wurtzite aluminum nitride, Cd dopant on an Al site (Cd(Al)), charge +1, spin 1, about C1 symmetry, nucleus: Al with 4 N at 1.88 to 1.89 Å, 3.81 Å from the atom with the most spin | HSE06 hybrid DFT (remark: rough, as it's sensitive to the k-mesh; the isotropic part lacks core polarization) | ²⁷Al isotropic hyperfine coupling constant -9.65 MHz | ²⁷Al anisotropic hyperfine constant b (A∥ = a + 2b) 0.77 MHz